Calculated properties

Q: What does r2SCAN shifted to the HSE06 gap give for NbRb₂O₃F (I4mm)?
A: The refractive index at 589 nm (across c) is 1.96 and the refractive index at 589 nm (along c) is 1.84.